First-principles data

Q: What does ωB97M-V//ωB97X-D3(BJ) give for gas-phase elimination of the CF3⁻ anion from BH2(CF3)⁻ to leave BH2 (remark: not checked against measurements)?
A: The dissociation energy D_0 is 3.61 eV.